Calculated properties

reaction MoH2Cp2* → MoH2(Cp)* + (Cp)* on Mo(110) precovered with 1.1 (Cp) per nm², slab cell with a surface area of 1.75 nm² by optB88-vdW//rev-vdW-DF2 (remark: the same calculation in rev-vdW-DF2 missed its lab check on clean surfaces' barriers; an adsorbate's ring lies on the surface, and has nearly left its metal; it may split as it lands) => activation barrier from the adsorbed reactant 0.17 eV
gaseous SnH2(PH3), name: dihydrido(phosphine)tin by G0W0@ωB97X-D3(BJ)//ωB97X-D3(BJ) (remark: not checked against measurements) => binding energy of occupied level 2 (counted from the highest, with levels of like energy grouped) 10.2 eV, binding energy of occupied level 3 (counted from the highest, with levels of like energy grouped) 11.2 eV, binding energy of occupied level 4 (counted from the highest, with levels of like energy grouped) 15.0 eV, binding energy of occupied level 5 (counted from the highest, with levels of like energy grouped) 15.5 eV, binding energy of occupied level 6 (counted from the highest, with levels of like energy grouped) 22.2 eV
α-cristobalite SiO2(101) with 4.9 single silanols per nm², etch step (*O)3Si(NH2) + HCl(g) → (*O)2SiCl(NH2) + *OH (HCl breaking the Si-O back bond), 1.63 nm² cell by r²SCAN+rVV10 (remark: a proton is already shared or passed in the adsorbed state) => zero-point correction to the activation barrier (from the adsorbed state) -0.02 eV, zero-point correction to the adsorption energy before reaction 0.16 eV
amorphous In-Ga-Zn-O (In:Ga:Zn = 3:1:1), O atom (bonded to 3 In at 2.11 to 2.13 Å), defect-free quenched configuration #8 by LAK on r²SCAN geometries (remark: such values missed their lab check; a learned potential made the glass) => quadrupole coupling C_Q of ¹⁷O 4.43 MHz
wurtzite AlN (P63mc, no. 186), pair made of Li substituting for Al and Hf substituting for Al (Li_Al–Hf_Al), charge +1, spin 1, about Cs symmetry, nucleus: Al with 4 N at 1.87 to 1.89 Å, 1.89 Å from the atom with the most spin, mean of 2 alike, the lower in isotropic coupling's size of 2 such by r²SCAN on HSE06 geometries (remark: the isotropic part lacks core polarization) => isotropic ²⁷Al hyperfine coupling a -13.7 MHz, axial ²⁷Al hyperfine coupling b (A∥ = a + 2b) 0.46 MHz
cluster of 5 Nb atoms on Al(111), most favorable lying-down configuration by r²SCAN+rVV10 => shortest Nb-Nb distance within the cluster 2.41 Å, shortest distance to a surface Al atom 2.61 Å, net Hirshfeld spin moment on the cluster 1.4 μB, adhesion energy against the free cluster frozen in this shape (positive if bound) 12.31 eV
amorphous In-Ga-Zn-O (In:Ga:Zn = 1:2:1), In atom (bonded to 5 O; 3.35 Å from the defect) at interstitial H (charge -1; as H on metal; nearest metals Zn at 1.7 Å, Ga at 1.9 Å, Zn at 2.4 Å, Ga at 2.5 Å and In at 3.4 Å) by r2SCAN meta-GGA (remark: not checked against measurements; a learned potential made the glass; usually not the lowest form at this charge; without the cell's charged background, about 0.2 eV higher per unit of positive charge; with the core hole its sign may differ) => initial-state In 1s binding-energy shift (relative to its element's mean in the defect-free film) 0.18 eV, initial-state In 1s binding-energy shift (relative to the same atom without the defect) 0.11 eV
N2O* → N2* + O* on Ir(111) precovered with 9.7 O/nm², slab cell with a surface area of 1.03 nm² by harmonic transition-state theory on RPBE//rev-vdW-DF2 (remark: the layer rearranges into a higher form than its reference, and a lower one may exist; the search may have missed a lower arrangement of the layer; the reactant is unbound in this method, so this means little) => log10 of the forward rate constant in s⁻¹ (200 °C) -3.5, log10 of the forward rate constant in s⁻¹ (300 °C) -1.0, log10 of the forward rate constant in s⁻¹ (400 °C) 0.7